First-principles data

DFT (r2SCAN) gives a neutral Si vacancy in AlSiP3 (space group Pnma) (Si-rich) (remark: ends as P on Si's site beside a vacancy of P) a formation enthalpy of 2.34 eV. DFT (r2SCAN) predicts that the (001) surface of monoclinic Sr₂Sn(OH)₈ (space group P2₁/c) (top layer half a layer of O₄H₂, then 2 H) has an energy of occupied surface states above the valence band maximum of 0.27 eV, a lowest empty surface level below the bottom of the conduction band of 0.26 eV and a mean tensile surface stress (τ_11 + τ_22)/2 of 0.2 N/m. DFT (r2SCAN) gives the neutral Cu vacancy (V_{Cu}) in β-TiCu₄ (4c site (0.17, 0.25, 0.7), under Cu-rich conditions) a defect formation energy (no ionic relaxation) of 1.27 eV and a change in total magnetic moment of 0.0 μB. hybrid DFT (HSE06) predicts that a random alloy of Bi1.267Sb0.733Te3 (space group R-3m) has an energy gap E_g from the VBM to the CB valley at k ≈ (0, 0.07, 1.04) of 0.86 eV, a gap from the valence-band maximum to the conduction-band edge at zone-boundary k = (0.5, 0, 0.5) of 0.96 eV, an energy gap E_g from the VBM to the CB valley at k ≈ (0.07, 0.07, 0) of 0.97 eV and an energy gap E_g from the VBM to the CB valley at k ≈ (0.23, 0, 0.8) of 1.06 eV. DFT (r2SCAN) gives the (001) surface of PbZrO4 (space group I41/a) (ending in 2 O over PbZr) a surface energy γ of 1.00 J m⁻². hybrid DFT (HSE06) gives Ga vacancy in GaAl3N4 (space group Cm) a (0/−) level relative to the valence band maximum of 1.90 eV, a (0/−) level's depth below the conduction band minimum of 2.99 eV, a (−/2−) level relative to the valence band maximum of 2.47 eV, a (−/2−) level's depth below the conduction band minimum of 2.42 eV, a (2−/3−) level relative to the valence band maximum of 2.93 eV and a (2−/3−) level's depth below the conduction band minimum of 1.96 eV. DFT (r2SCAN) predicts that the (001) surface of orthorhombic TiPdGe (space group Pnma) (top layer Pd, then Ge) has a mean tensile surface stress (τ_11 + τ_22)/2 of 2.6 N/m. r2SCAN+rVV10 with HSE06 band edges gives Sb at the Te position (Sb_{Te}) in wurtzite MgTe a (3+/2+) level relative to the valence band maximum of 0.19 eV, a (3+/2+) level's depth below the conduction band minimum of 3.18 eV, a (2+/+) level relative to the valence band maximum of 0.25 eV, a (2+/+) level's depth below the conduction band minimum of 3.13 eV, a (+/0) level relative to the valence band maximum of 0.57 eV and a (+/0) level's depth below the conduction band minimum of 2.80 eV. r2SCAN with HSE06 band edges predicts that Ce on Sm's site in Sm(SeO3)Cl (space group Pnma) has a luminescence band width at 300 K for capture of an electron by the defect with charge +1 of 0.64 eV. r2SCAN+rVV10 gives the (010) surface of orthorhombic BaSrMgSbP (space group Cmc2₁) (top layer Ba, then P, from the bulk band edges) an ionization potential of 2.16 eV. r2SCAN with HSE06 band edges predicts that In on Zn's site in ZnAlAsS (space group R3m) (in the growth that favours it most) has a formation energy in the +1 charge state with the Fermi level at the valence band maximum of -0.44 eV and a formation energy in the -1 charge state with the Fermi level at the valence band maximum of 3.29 eV. DFT (r2SCAN) predicts that a self-localized hole in Bi₂Pt₂O₇ pyrochlore (remark: no self-trapped carrier was found) has an E_ST of 0.00 eV. r2SCAN+rVV10 predicts that a self-trapped electron in Cd4TeSe3 (space group R3m) (remark: no self-trapped carrier was found) has an E_ST of 0.00 eV. hybrid DFT (HSE06) predicts that the Se vacancy (V_{Se}) in monoclinic GaSe (space group C2/m) (Wyckoff site 4i, x = 0.34, y = 0, z = 0.94) (remark: further charges may be stable) has a (2+/0) level relative to the valence band maximum of 0.26 eV, a (2+/0) level's depth below the conduction band minimum of 1.89 eV, a (0/−) level relative to the valence band maximum of 1.69 eV, a (0/−) level's depth below the conduction band minimum of 0.47 eV, a (−/2−) level relative to the valence band maximum of 1.89 eV and a (−/2−) level's depth below the conduction band minimum of 0.26 eV. r2SCAN with HSE06 band edges gives the Cd vacancy (V_{Cd}) in tetragonal Mg₂HgCdS₄ (space group I4̄2m) (remark: further charges may be stable) a (−/2−) level relative to the valence band maximum of 1.47 eV and a (−/2−) level's depth below the conduction band minimum of 1.12 eV. r2SCAN+rVV10 gives the (100) surface of monoclinic Sb₂AsSe₂ (space group C2/m) (top layer Se, then Sb and As) a mean tensile surface stress (τ_11 + τ_22)/2 of 0.3 N/m.